Simulation summary

HfTaV (Imma, no. 74) by PBEsol → lowest optical phonon at the zone centre (negative if imaginary) -88.60 cm⁻¹
Sc<sub>2</sub>ZnAl (P4/mmm, no. 123), +2% biaxial strain in the (110) plane by SG4 → density of states within about 0.2 eV of the Fermi level 0.649 states/eV per atom, mean Fermi velocity 3.500 10⁵ m/s, energy relative to the unstrained cell 8.184 meV/atom, mean in-plane stress, positive in tension 3.517 GPa